Calculations on Rb3Cl2I (P-6m2, hexagonal) with LDA yield a directionally averaged hole effective mass (harmonic mean) of 1.196 m₀, a VRH shear modulus G of 7.54 GPa, a polycrystalline Young's modulus (Hill) of 19.92 GPa, an elastic stiffness coefficient c11 of 23.46 GPa and an elastic stiffness coefficient c12 of 15.16 GPa.

With PBE, we obtain for Sr2ZrHfO6 (P4/mmm, tetragonal) (remark: doubtful) a directionally averaged hole effective mass (harmonic mean) of 1.283 m₀.

Calculations on zirconia (P42/nmc, tetragonal) with PBE (remark: doubtful) yield a directionally averaged hole effective mass (harmonic mean) of 1.476 m₀.

Calculations on a free-standing 2D crystal of In2Ga4Se3S3 (+1.5% uniaxial strain along the shortest lattice vector) with PBEsol yield a directionally averaged hole effective mass (harmonic mean) of 2.576 m₀, an E_strain of 1.274 meV atom⁻¹ and a uniaxial stress (tension positive) of 0.973 N/m.

With PBEsol, we obtain for Ge5Si3 (R3m, rhombohedral) (ε_[0001] = +1.5%, uniaxial) a directionally averaged hole effective mass (harmonic mean) of 0.106 m₀.

With r2SCAN, we obtain for Te2V2O9 (Fdd2, orthorhombic) ((001)-plane biaxial strain: +3%) (remark: doubtful) a directionally averaged hole effective mass (harmonic mean) of 2.622 m₀.

With rev-vdW-DF2, we obtain for WMo3Te8 (Imm2, orthorhombic) ((001)-plane biaxial strain: -2.4%) a directionally averaged hole effective mass (harmonic mean) of 1.465 m₀, an E_strain of 9.767 meV atom⁻¹ and a mean in-plane stress (negative in compression) of -2.670 GPa.

Calculations on sodium sulfide (P63/mmc, hexagonal) (at 2 GPa) with LDA yield a directionally averaged hole effective mass (harmonic mean) of 0.510 m₀.